According to r2SCAN+rVV10, Bi2Cu2HgS5 [R3m, #160] has a ρ_calc of 6.76 g/cm³, an energy relative to the most stable decomposition products of 57 meV/atom and an atomisation energy per atom of 3.24 eV atom⁻¹.